| crystal | symmetry | functional | volume [Å³ per atom] |
|---|---|---|---|
| Sn3Cu7Ni2 | P3m1, no. 156 | DFT-PBEsol | 13.5 |